compound  symmetry  system  functional  remark  result
an O vacancy with added H near the interface of amorphous Al2O3 on bixbyite In2O3(001)  -  0.1 Å into the amorphous Al2O3 from interface 1  HSE06  one site in one model; the passivant doesn't stay bonded at the defect  net spin moment of the cell at charge +3 0.00 μ_B; H–O bond length, the shortest bond of the H atom, in charge state +3 0.984 Å; intrinsic atomic orbital (IAO) partial charge of H in charge state +3 0.38 e
bare (100)-oriented silicon surface with asymmetric dimers in a primitive (2×2) pattern  -  N atom (bonded to 2 C and Hf) of intact adsorbed HfCp(NMe2)3, coverage = 0.85/nm2  HSE06 ΔSCF on r2SCAN+rVV10 geometries  its lab check passed, but had no case like this; partly dissociated, with a bond stretched by over 18%  EB(N 1s) (adsorbate-free surface E_vac = 0, calibrated to one experimental line) 403.30 eV
H abstraction from adsorbed cyclo[CCHCHCHCHCH] giving adsorbed cyclo[CCCHCHCHCH] and adsorbed H on Ru/Si-terminated CsCl-type RuSi(110)  -  -  rev-vdW-DF2  not checked against measurements  reaction energy relative to isolated adsorbed species, without coadsorbate interactions 0.55 eV
clean Ru(0001) surface  -  reaction HfCl4 → HfCl3* + Cl* at a full inhibitor layer of (dimethylamino)trimethylsilane (bound by SiMe3(NMe2) → SiC5H14N* + ½ H2; 1.9 per nm²), surface cell area 1.57 nm², p = 10 Pa  transition-state theory on r2SCAN+rVV10  not checked against measurements; from a constrained structure, not a true saddle; the inhibitors move aside, over an unknown barrier; the top may be a constrained point on the way into the layer; with estimated vibrations  log10 of the net rate per site in s⁻¹ at 150 °C, ignoring competing reactions -1.9; log10 of the net rate per site in s⁻¹ at 250 °C, ignoring competing reactions -1.5; log10 of the net rate per site in s⁻¹ at 350 °C, ignoring competing reactions -1.2
HfSiO4  I41/amd  vacancy of Si, charge -1, spin 1/2, about C1 symmetry, nucleus: Hf with 8 O at 2.08 to 2.26 Å, 3.08 Å from the atom with the most spin  HSE06  the isotropic part lacks core polarization  isotropic hyperfine coupling constant of ¹⁷⁷Hf -4.60 MHz; axial hyperfine constant b of hafnium-177 with A∥ = a + 2b 0.53 MHz
non-crystalline In–Ga–Zn oxide with [In]:[Ga]:[Zn] = 10:1:1  -  In atom (with a share of the trapped electrons; neighbours O at 2.12, 2.16, 2.18, 2.25 and 2.48 Å; nearest metal In at 2.74 Å; 5.03 Å from the defect) at interstitial H (charge -1; as a hydroxyl; nearest metals In at 2.6 Å, Zn at 2.6 Å, In at 2.7 Å, In at 2.8 Å and Zn at 2.9 Å)  HSE06 ΔSCF on r2SCAN geometries  not checked against measurements; a learned potential made the glass; it may ionize in a larger cell; metals trap two of the electrons, and in HSE06 such forms are almost never as stable as charge +1; without the cell's charged background, about 0.2 eV higher per unit of positive charge  In 3d core-level shift (CLS) from the mean In binding energy in the pristine film -0.76 eV
dissociation of adsorbed SiICH3 to adsorbed CH3 and SiI on Si-terminated TiSi(210) (lattice constants b < c < a)  -  -  r2SCAN+rVV10//rev-vdW-DF2  the same calculation in rev-vdW-DF2 missed its lab check  barrier height from the adsorbed reactant to the transition state 1.36 eV
single Cl-for-O substitution in a low-density model of amorphous InGaZnO4 at 5.24 g/cm³  -  charge +1, as a chloride ion, with Cl bonded to Ga at 2.35 Å, Zn at 2.38 Å, In at 2.88 Å  r2SCAN  a learned potential made the glass  wavenumber of the highest harmonic normal mode of the defect in a frozen host 251 cm⁻¹; q_Bader of that Cl -0.66 e
amorphous HfO2 surface bearing 6.7 OH groups per nm²  -  reaction O-H* + Hf(NMe2)4 → O-Hf(NMe2)3* + HNMe2 (Hf(NMe2)4 = tetrakis(dimethylamido)hafnium) at a full inhibitor layer of ethanethiol (bound by EtSH + OH* → C2H5S* + H2O; 3.3 per nm²), surface cell area 1.19 nm², p = 10 Pa  transition-state theory on ωB97M-V//r2SCAN+rVV10  not checked against measurements; from a constrained structure, not a true saddle; one patch of a glass that a learned potential made; with estimated vibrations  Arrhenius activation energy of the reaction from the adsorbed state at 250 °C 1.03 eV; log10[k(250 °C)/s⁻¹] for the adsorbed precursor state reacting 5.6; log10 of the reverse rate constant in s⁻¹ at 250 °C 4.5; log10 of the reaction probability per surface collision at 250 °C -11.5
Ir1 Mg3  P63cm, no. 185  cell and coordinates from the r²SCAN meta-GGA  r2SCAN+SOC + Boltzmann transport with a constant mean free path  the same calculation in r2SCAN missed its lab check; the mean Hall coefficient's sign depends on the scattering that is assumed  ordinary Hall coefficient for B ∥ a and ωcτ ≪ 1 at 295 K (RH < 0 for electrons) -0.112 ×10⁻¹⁰ m³/C; ordinary Hall coefficient R0 in the low-field limit (T = 295 K, H ∥ c, negative for electrons) 1.14 ×10⁻¹⁰ m³/C; direction-averaged ordinary low-field Hall coefficient RH at 295 K (negative for electrons) 0.306 ×10⁻¹⁰ m³/C
non-crystalline In–Ga–Zn oxide with [In]:[Ga]:[Zn] = 4:1:1  -  Zn atom (bonded to 3 O; to 4 O without the defect; 2.27 Å from the defect) at an O vacancy (charge 0; the missing O was bonded to 3 In and 1 Zn; nearest metals In at 1.7 Å, In at 2.1 Å, Zn at 2.3 Å, In at 2.4 Å and Zn at 3.3 Å)  r2SCAN  such values missed their lab check; a learned potential made the glass; it may ionize in a larger cell  ⁶⁷Zn quadrupolar coupling constant C_Q 39.4 MHz; electric field gradient asymmetry parameter 0.84
freestanding anatase (I41/amd) TiO2 (101) slab with 4 cation layers  -  ε∥ = +2% (biaxial), no surface passivation  one-shot HSE06 on r2SCAN+rVV10 orbitals and geometries  not checked against measurements  specific surface energy (mean of both faces, relative to the equally strained crystal) 0.63 J/m2
Al(N(CH3)2)2F(ad) → Al(N(CH3)2)2(ad) + F(ad) on RuAl(100) (Al-terminated)  -  -  harmonic transition-state theory on r2SCAN+rVV10//rev-vdW-DF2  the same calculation in rev-vdW-DF2 missed its lab check on barriers  log10(kf/s⁻¹) at 200 °C -1.5; log10(kf/s⁻¹) at 300 °C 1.1; log10(kf/s⁻¹) at 400 °C 2.9; log10 of the backward rate constant in site⁻¹ s⁻¹ at 300 °C and unit coverages 10.4; log10 of the reaction probability per gas-surface collision at 300 °C 0.0
rutile SnO2  P42/mnm  N on O's site, charge -1, no free-carrier scattering, 1e20 defects/cm³, averaged over directions  PBEsol (partly with r2SCAN force constants) + T-matrix and Boltzmann transport  the same calculation in r2SCAN missed its lab check on dopants that give free carriers; the defect's scattering is probably a little low  decrease in the lattice contribution to the thermal conductivity at room temperature 5.9 %; additional thermal resistivity at room temperature 1.6 m K/kW
α-cristobalite SiO2(101) bearing 4.9 single silanols per nm², after substitution of 2.5 OH per nm² by Cl  -  reaction OH(surface) + 1/2 Cl2(g) → Cl(surface) + 1/2 O2(g) + 1/2 H2(g), lateral cell area of 1.63 nm²  rev-vdW-DF2//r2SCAN+rVV10  not checked against measurements  mean energy change of the reaction on going from zero to this coverage 1.73 eV
α-aluminium oxide  -  H_i defect, overall spin moment 0 μB when the defect charge is +1, 1 μB when it is 0  HISS + one-dimensional multiphonon theory with HSE06 coupling  one charge is never the lowest (negative U); one vibration describes it poorly; from an extrapolated curve; other routes probably dominate; such values missed their lab check badly, and real capture can be far faster  electron-capture cross section of the +1 charge state at room temperature, direct multiphonon process 4.6e-17 cm²